Computed values

Formula, Space group, System, Theory, Remark, Result
GeSiO4, "Fdd2, No. 43", +3% uniaxial strain along [001], MS0, -, hole effective mass (harmonic mean over directions) 2.279 mₑ
Ba2UP2O10, C2/m, -, hybrid DFT (HSE06), doubtful, hole effective mass (harmonic mean over directions) 2.813 mₑ
vacancy-ordered double perovskite Rb2SeBr6, Fm-3m, +2.4% uniaxial strain along [111], LAK, -, hole effective mass (harmonic mean over directions) 1.905 mₑ
monoclinic HfO2, -, +3% shear strain between [010] and [001], rSCAN, -, hole effective mass (harmonic mean over directions) 2.500 mₑ
BaSrZrTiO6, F-43m, +3% uniaxial strain along [001], DFT (r2SCAN), doubtful, hole effective mass (harmonic mean over directions) 1.279 mₑ
H2HgF4, "C2/m, No. 12", -, rev-vdW-DF2, doubtful, hole effective mass (harmonic mean over directions) 4.583 mₑ
Be4CdS3Te2, "Imm2, No. 44", +2.25% shear strain between [001] and [100], LAK, -, hole effective mass (harmonic mean over directions) 0.453 mₑ
ScCsTe2, "P63/mmc, No. 194", on the lattice of RbScTe2, DFT (r2SCAN), -, hole effective mass (harmonic mean over directions) 0.387 mₑ; Voigt–Reuss–Hill shear modulus 21.13 GPa; Hill-averaged Young's modulus 54.05 GPa; single-crystal elastic constant C11 59.83 GPa; single-crystal elastic constant C12 26.75 GPa
Li4HF3, "Pm-3m, No. 221", -1.5% uniaxial strain along [111], DFT (LDA), -, "hole effective mass (harmonic mean over directions) 1.805 mₑ; strain energy per atom 1.182 meV/atom; σ (uniaxial, tension positive) -2.092 GPa"
ThNa2Sb2, "P-3m1, No. 164", +1.5% shear strain between [1-100] and [11-20], SOGGA11, doubtful, hole effective mass (harmonic mean over directions) 0.378 mₑ
β-berlinite (AlPO4), -, -, WC, doubtful, hole effective mass (harmonic mean over directions) 3.380 mₑ
GeFBr, "C2/m, No. 12", -, TASK, -, hole effective mass (harmonic mean over directions) 0.966 mₑ
LuScB2O6, R-3, -, DFT (r2SCAN), -, hole effective mass (harmonic mean over directions) 1.462 mₑ
Al2MgS4, "R-3m, No. 166", -, vdW-DF3-opt2, -, hole effective mass (harmonic mean over directions) 0.919 mₑ
Ag4Ge2S4TeSe, Cm, +1% biaxial strain in the (001) plane, AM05, -, hole effective mass (harmonic mean over directions) 0.196 mₑ
C8H7BrSe2, "P-1, No. 2", -, TASK, doubtful, hole effective mass (harmonic mean over directions) 2.427 mₑ